Calculated properties

Within r2SCAN with semicore states, an O atom (bonded to 1 In and 2 Ga at 1.83 to 2.16 Å) in amorphous ternary oxide containing indium and gallium in a mole ratio of 1 to 2 (defect-free, melt-quenched sample 8) (remark: such values missed their lab check; a learned potential made the glass) is found to have a quadrupole coupling C_Q of ¹⁷O of 5.11 MHz.